Formula; Symmetry; System; Method; Remark; Result
gaseous ZnMe2(thf); -; name: dimethyl(tetrahydrofuran)zinc; ωB97M-V//ωB97X-D3(BJ); -; energy change of the cation on relaxation from the neutral geometry -1.06 eV
the reaction CH3CHO* → CH3CO* + H* on Al/Rh-terminated RhAl(110); -; -; rev-vdW-DF2; this method missed its lab check; "activation energy (E_a) relative to the adsorbed reactant state 0.41 eV; transition-state energy referenced to the vapour-phase reactant -0.63 eV"
bare (001) face of TiSi2 in the C54 structure (Strukturbericht notation); -; reaction MoCl5 → MoCl3* + Cl* + Cl* (in which further bonds part too), 1.57 nm² cell; optB88-vdW//r²SCAN+rVV10; "not checked against measurements; other bonds change too; the slab has a lower form"; reaction energy before product desorption, relative to the separated reactants -7.43 eV
amorphous SiO2 with 4.1×10¹⁴ OH/cm²; -; "reaction O-H* + AlMe2(OiPr) → O-AlMe(OiPr)* + CH4 (AlMe2(OiPr) = isopropoxodimethylaluminium) at a full inhibitor layer of bis(dimethylamino)dimethylsilane (bound by SiMe2(NMe2)2 + H* → SiC4H12N* + C2H7N; 2.1 per nm²), 1.45 nm² cell"; rev-vdW-DF2//r²SCAN+rVV10; "not checked against measurements; one patch of a glass that a learned potential made; the slab has a lower form"; "transition-state energy relative to the separated reactants 0.09 eV; activation energy E_a referenced to the adsorbed state 1.33 eV; transition-state energy difference between the inhibited and uninhibited surfaces (inhibited − uninhibited, each at its best site) 1.11 eV; reaction energy before product desorption, relative to the separated reactants -1.45 eV; ΔE, separated reactants → separated products -1.53 eV"
Ge-doped antipolar orthorhombic Pbca Hf0.5Zr0.5O2 with 6.25% of the cation sites occupied by Ge; -; clamped to the polar phase's (111) plane at 0% biaxial strain, in its own lowest orientation, one quasi-random Hf15Zr15Ge2O64 cell; DFT (r2SCAN); not checked against measurements; "shortest pseudocubic lattice parameter 5.021 Å; intermediate edge length of the pseudocubic cell 5.076 Å; longest pseudocubic axis 5.253 Å"
(111) face of silicon with one hydrogen atom chemisorbed on each outermost atom; -; "band of the torsion of CH3 bonded to C (mixed with the Hf-N stretch of N bonded to two C and Hf; torsion of CH3 bonded to N; one mode per cell) at the reacting site after the step Si-H* + Hf(NEtMe)4 → Si-Hf(NEtMe)3* + HNEtMe, 1.2 nm² cell"; DFT-PBEsol; "not checked against measurements; the product may have lower forms"; integrated IR absorption intensity per cell, polarised along the surface normal 0.0 km/mol
Mg-Ge co-doped wurtzite AlN with 12.5% Mg and 12.5% Ge on the cation sites; -; stress-free, one quasi-random Al36Mg6Ge6N48 cell; DFT (LDA); the same calculation in r2SCAN+rVV10 missed its lab check; "basal-plane high-frequency permittivity ε_∞,11, 3 ∥ c 4.66; ε∞ (E ∥ c) 4.90"
GaN(10-10), with one NH2 on each top Ga and one H on each top N; -; "C atom (in C3H9Si; bonded to 3 H and Si; one of 3 alike) of the adsorbed product of the step N-H* + SiMe3(NMe2) → N-SiMe3* + HNMe2, coverage 1.01 per nm²"; HSE06 ΔSCF on r²SCAN+rVV10 geometries; "not checked against measurements; the product may have lower forms"; ΔE_B(C 1s) relative to C bound to one Si and 3 H in gaseous (CH3)3SiN(CH3)2 -1.39 eV
amorphous InGaZnO4 (cooled at 270 K/ps); -; "O atom (of a hydroxyl; neighbours Zn at 1.96 Å (which has 4 O), Zn at 1.99 Å (4 O), Zn at 2.16 Å (5 O); H at 0.990 Å; 0.99 Å from the defect) at an O vacancy holding two H (charge +2; as one H on metal and a hydroxyl; the missing O was bonded to 2 Ga and 1 Zn; nearest metals Ga at 1.8 Å, Zn at 1.9 Å, Ga at 2.4 Å, In at 2.8 Å and Zn at 3.6 Å)"; DFT (r2SCAN); "not checked against measurements; a learned potential made the glass; includes a lasting rearrangement of the glass; without the cell's charged background, about 0.2 eV higher per unit of positive charge; with the core hole its sign may differ"; "initial-state contribution to the O 1s binding energy shift from the average over O atoms in the defect-free film 1.41 eV; initial-state O 1s core-level shift (CLS) from the same atom's binding energy in the pristine structure 1.76 eV"
unsupported (001) nanosheet comprising 6 cationic layers of m-ZrO2 (P21/c); -; with 3 H2O taken up on each face per 27 Å² cell; PBEsol on r²SCAN+rVV10 geometries; not checked against measurements; excess energy over the bulk monoclinic (P21/c) polymorph and free H2O molecules at 0 K -152.2 meV per cation
diamond-structure Ge (Fd-3m) in which Ga replaces 1.85% of the atoms (N_Ga = 8.1×10²⁰ cm⁻³); -; periodic array of neutral dopants, at the undoped r2SCAN lattice, no spin-orbit coupling, conduction band edge taken at L; DFT (r2SCAN); not checked against measurements; "conduction band energy at the Γ point with respect to the CBM in the pristine host -0.061 eV; dopant-induced change in the offset of the zone-center conduction valley from the band edge 0.014 eV; E_c(0.81 ΓX) − E_CBM in the undoped host 0.346 eV; doping-induced shift of the conduction band valley at 0.81 of the way from Γ to X relative to the band edge -0.008 eV"
aqueous conversion of [Sb(C3H2O4)(OH)(H2O)] (seesaw, singlet, ligand bound by 2 carboxyl O) to [Sb(C3H3O4)(OH)2] (trigonal pyramidal, singlet, ligand bound by 1 carboxyl O, protonated at carboxyl O); -; "balanced by liquid water; ligand, in any protonation state: malonate"; PBE0-D3(BJ)/SMD//B3LYP-D4 with no outer waters; not checked against measurements; change in standard Gibbs free energy at 25 °C 6.0 kJ mol⁻¹
lithium tantalate; R3c; LiNbO3-type structure, in hydrostatic tension; DFT (r2SCAN); -; triaxial modulus 3B (three times the bulk modulus) 416 GPa
gaseous AsF5; -; from the crystal with space group P63/mmc, 2 formula units per primitive cell; rev-vdW-DF2; -; "dipole moment 0.00 D; lowest normal-mode frequency (harmonic) 113 1/cm; mean r(As–F) 1.728 Å"
monoclinic ZrO2(010) between TiN(001) electrodes with 5.5 more O per nm²; -; "Zr atom (bonded to 8 O at 2.07 to 2.50 Å; 4.0 Å from the defect's centre; 3.1 Å into the monoclinic ZrO2(010) from the electrode's outer plane) at C on O's site (0.8 Å outside the electrode's outer plane) in a stack"; PBEsol ΔSCF on r²SCAN geometries; "atoms' shifts narrowly missed their lab check; one small model of the interface; includes a wider rearrangement of the stack; atoms move off their sites; without the defect, a final state screened by an electron from the metal, up to 1 eV under the poorly screened one; a final state screened by an electron from the metal, up to 1 eV under the poorly screened one"; "ΔE_B(Zr 3d) relative to the same atom in the defect-free system 0.15 eV; initial-state component of the Zr 3d CLS vs. the same atom in the defect-free cell 0.20 eV; Zr 3d ΔBE, final-state part (with defect minus without, same atom) -0.05 eV"
the gas-phase dissociative ionization e⁻ + InF3(C2H4) → InF2(C2H4)⁺ + F + 2 e⁻; -; -; CCSD(T)//ωB97X-D3(BJ); not checked against measurements; thermochemical reaction threshold ΔE(0 K) 12.50 eV